| formula | space group | case | functional | result |
|---|---|---|---|---|
| CrPd2Au6 | C2/m | - | DFT-PBEsol | atomic volume 16.1 Å3/atom |
| ordered Sn0.6Ge0.1Si0.3 | R3m | +3% biaxial strain in the (0001) plane | DFT-HSE06 | density of electronic states g(E) within roughly 0.2 eV on either side of the Fermi level 0.054 states/eV per atom |